Simulation summary

InP [F-43m], cleavage through a sheet of interstitial H in the (110) plane, 8.11 H per nm² or 2 per primitive cell of the plane, neutral cell, cut between atomic planes 2.09 Å apart, with In and P outermost on both sides / r2SCAN (remark: the guests' form in the crystal is probably only metastable) / traction (at a rigid opening of 0.25 Å): 10.0 GPa / traction (at a rigid opening of 0.45 Å): 13.2 GPa / traction (at a rigid opening of 0.65 Å): 13.9 GPa / traction (at a rigid opening of 0.9 Å): 12.8 GPa / traction (at a rigid opening of 1.4 Å): 8.39 GPa / traction (at a rigid opening of 2.2 Å): 3.00 GPa
Co [P63/mmc], cleavage through a sheet of Nb on Co sites in the (0001) plane, 4.78 Nb per nm² or 1 per 4 primitive cells of the plane, neutral cell, cut between atomic planes 1.98 Å apart / PBEsol / traction (at a rigid opening of 0.25 Å): 26.7 GPa / traction (at a rigid opening of 0.45 Å): 34.0 GPa / traction (at a rigid opening of 0.56 Å): 34.9 GPa / traction (at a rigid opening of 0.65 Å): 34.4 GPa / traction (at a rigid opening of 0.9 Å): 30.4 GPa / traction (at a rigid opening of 1.4 Å): 18.7 GPa
tungsten silicide [No. 139], decohesion between adjacent (103) planes, C11b structure, cut between atomic planes 2.00 Å apart, with W and Si outermost on both sides / r2SCAN / traction (at a rigid opening of 1.05 Å): 30.1 GPa / traction (at a rigid opening of 1.4 Å): 15.3 GPa / traction (at a rigid opening of 1.9 Å): 5.49 GPa / traction (at a rigid opening of 2.6 Å): 1.96 GPa / traction (at a rigid opening of 3.6 Å): 0.59 GPa
Ru [Fm-3m], cleavage on the (111) plane, cut between atomic planes 2.19 Å apart / r2SCAN / traction (at a rigid opening of 1.05 Å): 27.6 GPa / traction (at a rigid opening of 1.4 Å): 18.6 GPa / traction (at a rigid opening of 1.9 Å): 9.54 GPa / traction (at a rigid opening of 2.6 Å): 3.48 GPa / traction (at a rigid opening of 3.6 Å): 0.87 GPa
molybdenum [No. 229], decohesion between adjacent (110) planes, cut between atomic planes 2.23 Å apart / r2SCAN / traction (at a rigid opening of 1.4 Å): 23.6 GPa / traction (at a rigid opening of 1.9 Å): 13.3 GPa / traction (at a rigid opening of 2.6 Å): 5.27 GPa / traction (at a rigid opening of 3.6 Å): 1.31 GPa
Cu [Fm-3m], cleavage through a sheet of Sb on Cu sites in the (111) plane, 4.52 Sb per nm² or 1 per 4 primitive cells of the plane, neutral cell, cut between atomic planes 2.06 Å apart / r2SCAN / traction (at a rigid opening of 0.25 Å): 12.6 GPa / traction (at a rigid opening of 0.45 Å): 14.9 GPa / traction (at a rigid opening of 0.65 Å): 14.1 GPa / traction (at a rigid opening of 0.9 Å): 11.6 GPa / traction (at a rigid opening of 1.4 Å): 6.50 GPa / traction (at a rigid opening of 2.2 Å): 2.13 GPa
tantalum(III) nitride [No. 187], decohesion between adjacent (11$\bar{2}$0) planes, WC-type structure, cut between atomic planes 1.47 Å apart, with Ta and N outermost on both sides / r2SCAN (remark: r2SCAN probably overstates the clean faces' magnetism) / traction (at a rigid opening of 1.05 Å): 46.8 GPa / traction (at a rigid opening of 1.4 Å): 19.9 GPa / traction (at a rigid opening of 1.9 Å): 6.52 GPa / traction (at a rigid opening of 2.6 Å): 2.20 GPa / traction (at a rigid opening of 3.6 Å): 0.77 GPa
RuAl [Pm-3m], cleavage on the (210) plane, cut between atomic planes 0.67 Å apart, with Ru outermost on one side and Al on the other / r2SCAN (remark: r2SCAN probably overstates the clean faces' magnetism) / traction (at a rigid opening of 1.4 Å): 21.3 GPa / traction (at a rigid opening of 1.9 Å): 12.3 GPa / traction (at a rigid opening of 2.6 Å): 5.47 GPa / traction (at a rigid opening of 3.6 Å): 1.54 GPa
SiC [P63mc], cleavage through a sheet of interstitial H in the (0001) plane, 4H polytype, 12.2 H per nm² or 1 per primitive cell of the plane, neutral cell, cut between atomic planes 1.89 Å apart, with Si outermost on one side and C on the other / r2SCAN (remark: the guests by themselves already part the crystal) / traction (at a rigid opening of 0.25 Å): 0.41 GPa / traction (at a rigid opening of 0.45 Å): 0.53 GPa / traction (at a rigid opening of 0.65 Å): 0.59 GPa / traction (at a rigid opening of 0.9 Å): 0.51 GPa / traction (at a rigid opening of 1.4 Å): 0.37 GPa / traction (at a rigid opening of 2.2 Å): 0.27 GPa
beryllium [No. 194], decohesion between adjacent (10$\bar{1}$0) planes, cut between atomic planes 1.31 Å apart / r2SCAN / traction (at a rigid opening of 1.05 Å): 22.0 GPa / traction (at a rigid opening of 1.4 Å): 10.5 GPa / traction (at a rigid opening of 1.9 Å): 4.14 GPa / traction (at a rigid opening of 2.6 Å): 1.84 GPa / traction (at a rigid opening of 3.6 Å): 0.61 GPa
TiN [Fm-3m], cleavage on the (211) plane, cut between atomic planes 0.86 Å apart, with Ti and N outermost on both sides / r2SCAN (remark: r2SCAN probably overstates the clean faces' magnetism) / traction (at a rigid opening of 0.15 Å): 28.1 GPa / traction (at a rigid opening of 0.3 Å): 44.5 GPa / traction (at a rigid opening of 0.45 Å): 52.3 GPa / traction (at a rigid opening of 0.6 Å): 54.0 GPa / traction (at a rigid opening of 0.8 Å): 50.6 GPa / traction (at a rigid opening of 1.05 Å): 42.0 GPa
diplatinum silicide [No. 139], decohesion between adjacent (101) planes, cut between atomic planes 1.64 Å apart, with Pt outermost on both sides / r2SCAN / traction (at a rigid opening of 1.4 Å): 10.5 GPa / traction (at a rigid opening of 1.9 Å): 5.40 GPa / traction (at a rigid opening of 2.6 Å): 2.00 GPa / traction (at a rigid opening of 3.6 Å): 0.46 GPa